DFT results

According to r2SCAN+rVV10, the (010) face of cesium scandium uranium selenide CsScUSe₅ in Cmcm, orthorhombic (outermost layer 2 Se, subsurface Cs) has a surface energy of 0.28 J/m².
According to r2SCAN, the (103) surface of YGe in I41/amd (ending in Y over Y and 2 Ge) has a surface energy of 1.31 J/m².